First-principles data

Formula  Symmetry  System  Theory  Average bond length from Al to its 2 closest atoms [angstrom]
Ga2Al2N2PAs  Amm2, #38  1 + 1 superlattice  r²SCAN  1.966